## Hf4CN3 in C2/m, No. 12, C2/m starting geometry (form 2)
PBE results
remark: doubtful: it includes the strain energy of another functional's geometry
relative energy E_rel vs. the C2/m (form 1) polymorph: -5.55 meV atom⁻¹